Computed values

a-InGaZnO (In:Ga:Zn = 2:1:1), O atom (bonded to 2 In, 1 Ga and 1 Zn; 2.76 Å from the defect) at an O vacancy (charge 0; the missing O was bonded to 1 In and 2 Ga; nearest metals Ga at 1.1 Å, Ga at 1.7 Å, In at 2.6 Å, In at 3.0 Å and Zn at 3.3 Å) by DFT (r2SCAN) (remark: such values missed their lab check; a learned potential made the glass; the sign means little, as η is near 1) → C_Q (e²qQ/h) of ¹⁷O -3.35 MHz, quadrupole asymmetry parameter η 0.94
oxygen vacancy in amorphous Al–Sn–Zn–O (Al:Sn:Zn = 1:2:4), mean over sites by DD-PBE0 (remark: a learned potential made the glass; leaves out levels buried in the valence band, so may be too shallow) → filled Kohn-Sham defect level relative to the conduction band minimum, charge 0 -2.41 eV